DFT results

r2SCAN predicts that Li₅SbSe in No. 109 has a density of 3.10 g/cm³, an energy above competing phases of 61 meV/atom and a cohesive energy of 2.83 eV/atom. r2SCAN gives Sc₂Fe₂Ge₂C in No. 12 a volume of 15 Å³/atom. r2SCAN+rVV10 predicts that Cu2Sn2O5 in P1 has a net magnetic moment of 0.0 μB/atom. r2SCAN+rVV10 predicts that ThZrSe2S2 in P2/m has a volume of 28 Å³/atom. r2SCAN+rVV10 predicts that BiIr₂O₇ in No. 74 (remark: the magnetic order is undecided) has a net magnetic moment of 0.0 μB/atom. r2SCAN+U gives LiMg₈Mn₂ScV₃O₁₅ in No. 8 a volume of 10 Å³/atom. r2SCAN+rVV10 predicts that ZrAs₂O₅ in No. 2 has a formation energy of -2.2 eV/atom. r2SCAN+DMFT at 600 K with a fixed double counting, paramagnetic gives Mg₂Rh₅ZnB₂ in No. 127 a paramagnet's gap by DMFT of 0.0 eV, a mass enhancement by DMFT of 1.10, an electronic heat capacity coefficient γ by DMFT, per formula unit of 6.9 mJ/(mol K²), a largest instantaneous local moment along one axis by DMFT of 1.14 μB and a paramagnet's largest lasting local moment along one axis by DMFT of 0.04 μB. HSE06 predicts that NaBaHgSb in No. 129 has a calculated least direct gap of 1.27 eV and a calculated band gap with spin-orbit coupling of 1.12 eV. r2SCAN gives LaMn₂N₃ in No. 71 a net magnetic moment of 0.0 μB/atom. HSE06 gives YPdRuO5 in P21/c a volume of 12 Å³/atom. spin-polarised G0W0 from HSE06 (with PBEsol+U's spin-orbit coupling added) gives Co₅O₄(AsO₄) in No. 216 (start: HSE06) a band gap by G0W0 from HSE06 with spin-orbit coupling of 2.31 eV, a splitting of the conduction edge between the spins by G0W0 from HSE06 with spin-orbit coupling of 0.39 eV and a margin from the conduction edge up to the lowest empty d level by G0W0 from HSE06 with spin-orbit coupling of 0.16 eV. r2SCAN predicts that ScMgCu₄ in No. 216 has a bulk modulus of 114 GPa. r2SCAN gives the (211) surface of MgCoNi in Imma a surface energy of 1.8 J/m2. r2SCAN gives CrZrO₄ in No. 109 a net magnetic moment of 0.3 μB/atom. r2SCAN+rVV10 gives the (120) facet of Mg₂HgCdTe₄ in No. 31 a surface energy of 0.3 J/m2.